Simulation summary

According to r2SCAN, YNi₅As₂ [Immm] has a mean atomic volume of 13.9 Å3/atom.
At the r2SCAN level, MoSI [F-43m] shows a mean atomic volume of 23.9 Å3/atom.
According to r2SCAN+U, K₄PuF₁₀ [C2/m] has a mean atomic volume of 17.4 Å3/atom.
At the r2SCAN+rVV10 level, La₅Ge₂Se₂ [Cmce] shows a mean atomic volume of 27.9 Å3/atom.
According to r2SCAN, LaTiNbGe₂ [I4̄m2] has a mean atomic volume of 20.8 Å3/atom.
According to r2SCAN+rVV10, C12H12ClCuN5O6 [P-1] has a mean atomic volume of 9.7 Å3/atom.
At the r2SCAN+rVV10 level, Ba₃Au [Cmcm] shows a mean atomic volume of 46.4 Å3/atom.
At the r2SCAN+rVV10 level, K2UOSe3 [Immm] shows a mean atomic volume of 27.7 Å3/atom.
At the r2SCAN level, AcTcO₄Br [C2/m] shows a mean atomic volume of 21.2 Å3/atom.
At the r2SCAN+rVV10 level, RbCuHfTe₃ [P2₁/m] shows a mean atomic volume of 31.1 Å3/atom.
At the r2SCAN level, SrRh₆SiP₃ [P6̄m2] shows a mean atomic volume of 14.5 Å3/atom.
According to r2SCAN, MnRhIr₃ [Cm] has a mean atomic volume of 13.9 Å3/atom.